LiVO2F2 (P21/c) by r²SCAN => EFG V_zz (Li) 0.034 ×10²¹ V/m², asymmetry parameter of the electric field gradient at Li 0.92, Li NQCC (absolute value) 0.033 MHz, highest zero-field quadrupole resonance frequency of the Li nuclei 0.018 MHz, EFG V_zz (V) -4.13 ×10²¹ V/m², asymmetry parameter of the electric field gradient at V 0.45
CaIr2Al2 (P4/mbm) by r²SCAN => mean atomic volume 16.2 Å^3/atom